First-principles data

Zr2VN3 (C2/m), -1% (001) biaxial strain / MACE-MPA-0 (machine-learned potential) / average volume per atom 11 Å³ per atom
CsRbClI (P4mm) / DFT (LDA) / CBM effective mass 0.37 mₑ
Hf3SiO8 (Cmmm) / MACE-MPA-0 (machine-learned potential) / heat of formation -3.4 eV/atom
SrHg (Pm-3m) / DFT-PBEsol (remark: without LO-TO splitting) / highest optical phonon frequency at Γ 90 cm^-1
InBiPBr, two-dimensional (2D) nanosheet, biaxially strained in plane by +2% / DFT-PBEsol (remark: without LO-TO splitting) / highest optical phonon frequency at Γ 246 cm^-1
FeSb (Cmcm), +0.5% (001) biaxial strain / rSCAN / total magnetic moment per atom 0.0 Bohr magnetons per atom
NbMoSe4 (P-6m2), -3.6% biaxial strain in the (0001) plane / GFN1-xTB (tight binding) (remark: doubtful: it relaxed to a cell whose proportions differ from the given one's by over 8%) / calculated band-gap energy 0.0 eV
L12 Ni3Mn (Pm-3m) / DFT-PBE (remark: without LO-TO splitting) / highest optical phonon frequency at Γ 282 cm^-1